Formula	Space group	System	Functional	Remark	Result
amorphous InGaZnO4 (a-InGaZnO4)	-	O atom (bonded to 1 In and 3 Zn; 2.66 Å from the defect) at an O vacancy holding one H (charge +1; as H on metal; the missing O was bonded to 1 In and 3 Zn; nearest metals Zn at 1.9 Å, Zn at 2.0 Å, In at 2.0 Å, Zn at 2.8 Å and Zn at 3.3 Å)	DFT (r2SCAN)	such values missed their lab check; a learned potential made the glass; includes a lasting rearrangement of the glass	¹⁷O quadrupolar coupling constant C_Q 3.69 MHz; quadrupole asymmetry parameter η 0.46
amorphous MoO3 with 4.1 OH per nm² (a model of molybdenum's native oxide)	-	reaction butanal → C4H7O* + H* (as an enolate), 1.46 nm² cell	HSE06-D3(BJ)//r2SCAN+rVV10	r2SCAN+rVV10 missed its lab check on barriers; one patch of a glass that a learned potential made	activation barrier from the adsorbed state 1.31 eV; transition-state energy referenced to the reactants at infinite separation 0.38 eV
GaN(0001) with 75% OH and 25% H2O on the top-layer Ga sites	-	surface O atom (bonded to Ga, and to Mo of the adsorbate; 0.1 Å below the adsorbate-free surface's top heavy atom) beside the adsorbed product of the step O-H* + MoO2Cl2 → O-MoO2Cl* + HCl, coverage = 0.95/nm2	r2SCAN+rVV10	the slab has an unscreened polarization field; the surface is metastable, as it has a lower form; the product may have lower forms	bond length d(O-Ga) 1.81 Å; r(O_surf–Mo_ads) 1.84 Å
gas-phase H2 activation by Pt(CH3)2(CO)2 through oxidative addition to yield PtH2(CH3)2(CO)2	-	-	ωB97M-V//ωB97X-D3(BJ)	-	Eckart tunneling coefficient of the highest-lying transition state at 100 °C 1.3; Eckart tunneling coefficient of the highest-lying transition state at 200 °C 1.2; Eckart tunneling coefficient of the highest-lying transition state at 300 °C 1.1; Eckart tunneling coefficient of the highest-lying transition state at 400 °C 1.1
Si(111) with one F bonded to every outermost Si atom	-	etch step (*Si)2SiF2 + H(g) → (*Si)SiHF2 + *Si• (H• breaking the Si-Si back bond; once the site has reacted with 1 F2), 1.15 nm² surface cell	r2SCAN+rVV10	an adsorbed atom starts beneath the surface	ZPVE correction to ΔE_rxn (product relative to separated reactants) 0.21 eV
amorphous SiO2 with 4.1 OH/nm²	-	reaction O-H* + MoO2Cl2 → O-MoO2Cl* + HCl at a full inhibitor layer of (diethylamino)trimethylsilane (bound by SiMe3(NEt2) + H* → SiC3H9* + C4H11N; 2.8 per nm²), less one molecule per cell,, 1.45 nm² supercell	r2SCAN+rVV10	not checked against measurements; one patch of a glass that a learned potential made; the slab has a lower form	transition-state energy referenced to the reactants at infinite separation 0.22 eV; activation barrier from the adsorbed state 0.78 eV; final-state energy with products adsorbed, relative to reactants at infinite separation -0.29 eV; ΔE, separated reactants → separated products 0.15 eV
amorphous HfO2 with 6.7 OH/nm²	-	reaction O-H* + HfI4 → O-HfI3* + HI at a full inhibitor layer of aniline (bound by aniline + OH* → C6H6N* + H2O; 4.2 per nm²), less one molecule per cell,, A = 1.19 nm², P = 10 Pa	transition-state theory on rev-vdW-DF2//r2SCAN+rVV10	not checked against measurements; one patch of a glass that a learned potential made; with estimated vibrations	decadic logarithm of the rate coefficient in s⁻¹ for reaction out of the adsorbed state at 250 °C 2.5
the reaction MoO2Cl2* → MoOCl2* + O* on Mo(110) precovered with 14.3 Zn per nm²	-	1.12 nm² cell	rev-vdW-DF2	-	breaking Mo-O bond distance at the TS 3.06 Å; rigid-slab imaginary frequency at the first-order saddle point, given as a positive number 20 cm⁻¹; Bader charge on the adsorbate in the transition state (net) -1.54 e; ZPE(TS) − ZPE(reactant state) -0.02 eV
amorphous Si3N4 with 4.3 NH2 and 4.3 NH per 100 Å² of surface	-	bis(ethylcyclopentadienyl)ruthenium adsorbed on a full inhibitor layer of acetylacetone (enol) (bound by Hacac + NH2* → C5H7O2* + NH3; 3.4 per nm²), A = 1.16 nm², P = 10 Pa	transition-state theory on ωB97M-V//r2SCAN+rVV10	not checked against measurements; one patch of a glass that a learned potential made; the slab has a lower form; with estimated vibrations	log₁₀ of the equilibrium fractional surface coverage of the undissociated molecule at 250 °C, reactions excluded -6.6
Ag(111) + 3.5 Cl nm⁻² (terrace)	-	etch step *AgCl + *Cl → AgCl2(g) (the Ag is an adatom, and takes Cl from the terrace), 1.15 nm² surface cell	RPBE//r2SCAN+rVV10	not checked against measurements	E(adsorbed product, lowest form found) − E(reactant state) -0.34 eV
H3PO4-assisted aqueous reaction Si(NHSiH3)2(OH)-OSiH3 + H2O (Si–O cleavage, Si oxynitride cluster model)	-	3 extra explicit H2O, [etchant] = 1 M, associative pathway	ωB97M-V/C-PCM//B3LYP-D4	this method missed its lab check	reactant-complex free energy at 25 °C, referenced to the free reactants 47.3 kJ/mol; ΔG_TS1 relative to the sum of the isolated reactants (Si–O bond making, T = 25 °C) 71.3 kJ/mol; Gibbs free energy of the first intermediate (adduct) relative to the separated reactants at 25 °C 39.1 kJ/mol; Gibbs energy ΔG of the 2nd intermediate (addition complex) relative to the infinitely separated reactants at 25 °C 34.0 kJ/mol; ΔG(separated reactants → adduct IM3) at 25 °C 55.7 kJ/mol; fourth transition-state free energy with respect to infinitely separated reactants (silicon–oxygen bond cleavage, 25 °C) 67.3 kJ/mol
complexation reaction [Fe(H2O)6]³⁺ + C2H6O2 = [Fe(C2H6O2)(H2O)4]³⁺ + 2 H2O in water	-	ligand, in any protonation state: ethylene glycol	ωB97M-V/C-PCM//B3LYP-D4 with no outer waters	the same calculation in ωB97M-V/SMD missed its lab check	base-10 logarithm of the binding constant K at 25 °C 0.7
Ti-Rh compound TiRh3	Pm-3m	-	PBEsol + Boltzmann transport	the same calculation in r2SCAN missed its lab check	ρ_ph(295 K) 11.2 micro-ohm cm; ρ_ph(373 K) 14.6 micro-ohm cm; ρ_ph(673 K) 27.1 micro-ohm cm
reaction TiCpNCl2* → TiCpNCl* + Cl* on N/Ti-terminated TiN(100)	-	-	rev-vdW-DF2	this method missed its lab check	activation energy from the adsorbed reactant 0.53 eV
hydroxylated monoclinic ZrO2(-111) surface bearing 4.5 bridging OH/nm²	-	etch step *Zr + *OH + HF(g) + H2O(g) → *Zr-F + H2O(g) + H2O(g) (HF turning OH into H2O, with H2O as the proton's relay), 1.33 nm² surface cell	HSE06-D3(BJ)//r2SCAN+rVV10	not checked against measurements	coadsorption energy of the two molecules before reaction (negative = bound) -2.07 eV; E_rxn, isolated reactants to isolated products -0.53 eV; reaction energy from the separated reactants to the adsorbed products, before desorption -2.32 eV; desorption energy (E_des) of both product molecules 1.79 eV
SiH2I2 adsorbed on Ru(0001), with a quarter layer of O in hcp hollows (2×2)	-	coverage 0.99 per nm², reacted: split into SiHI (on O and Ru), H (on Ru) and I (on Ru), 1 Si-H and 1 I-Si bonds opened	r2SCAN+rVV10	not checked against measurements; other products may be lower	reactive adsorption energy E_ads vs. gas-phase adsorbate (more negative = stronger binding) -4.00 eV